{"formula": "a-InGaZnO4 obtained at a quenching rate of 3 K ps⁻¹", "case": "O atom (bonded to 1 In, 1 Ga and 1 Zn; 3.31 Å from the defect) at an O vacancy holding one H (charge -1; as H on metal; the missing O was bonded to 2 In, 1 Ga and 1 Zn; nearest metals In at 1.3 Å, In at 2.1 Å, Ga at 2.3 Å, Zn at 2.7 Å and Ga at 3.4 Å)", "xc": "r2SCAN", "remark": "not checked against measurements; a learned potential made the glass; metals trap two of the electrons, and in HSE06 such forms are almost never as stable as charge +1; without the cell's charged background, about 0.2 eV higher per unit of positive charge; with the core hole its sign may differ", "initial-state O 1s binding-energy shift (relative to its element's mean in the defect-free film) [eV]": 0.09, "initial-state O 1s binding-energy shift (relative to the same atom without the defect) [eV]": 0.13}